With rev-vdW-DF2, we obtain for the decomposition of surface-bound CH2NH to surface-bound CHNH and hydrogen adatom on Rh(111) (remark: this method missed its lab check) an activation energy (E_a) relative to the adsorbed reactant state of 0.44 eV and an apparent activation barrier, referenced to the gas-phase reactant of -1.28 eV.
Calculations on breakdown of CHCHO already adsorbed on tungsten (110) into HCO* and CH* with RPBE//rev-vdW-DF2 yield an activation energy (E_a) relative to the adsorbed reactant state of 0.62 eV.
Calculations on the decomposition of surface-bound CH2C(CH)OH to surface-bound CH2C(CH)O and hydrogen adatom on Ru(0001) with optB88-vdW//rev-vdW-DF2 (remark: the same calculation in rev-vdW-DF2 missed its lab check) yield an activation energy (E_a) relative to the adsorbed reactant state of 0.68 eV.
Calculations on splitting of chemisorbed Mo(OH) into a molybdenum adatom and adsorbed OH on Mo(111) with rev-vdW-DF2 (remark: this method missed its lab check) yield an activation energy (E_a) relative to the adsorbed reactant state of 0.68 eV.
With RPBE//rev-vdW-DF2, we obtain for the decomposition of adsorbed cyclic CH(SiH2)CHCHCHCH to adsorbed cyclopentadienyl and adsorbed SiH2 on the silicon-terminated (011) surface of RhSi in the MnP structure (axes ordered b < a < c) an activation energy (E_a) relative to the adsorbed reactant state of 0.66 eV.
With optB88-vdW//rev-vdW-DF2, we obtain for the decomposition of surface-bound HCOOH to surface-bound COOH and hydrogen adatom on Ir(111) (remark: the same calculation in rev-vdW-DF2 missed its lab check) an activation energy (E_a) relative to the adsorbed reactant state of 0.70 eV and an apparent activation barrier, referenced to the gas-phase reactant of -0.05 eV.
With optB88-vdW//rev-vdW-DF2, we obtain for the reaction Al(iPr-amd)(C2H5)* → Al(iPr-amd)* + C2H5* on Al/Ni-terminated NiAl(110) (iPr-amd: N,N'-diisopropylacetamidinate) (remark: the same calculation in rev-vdW-DF2 missed its lab check) an activation energy (E_a) relative to the adsorbed reactant state of 0.70 eV.
Calculations on Al(CH3CH(CH2)CH3)3Cl → Al(CH3CH(CH2)CH3)3 + Cl (all species adsorbed, Al3Ta(110), Al termination) with r²SCAN+rVV10//rev-vdW-DF2 (remark: the same calculation in rev-vdW-DF2 missed its lab check) yield an activation energy (E_a) relative to the adsorbed reactant state of 0.56 eV.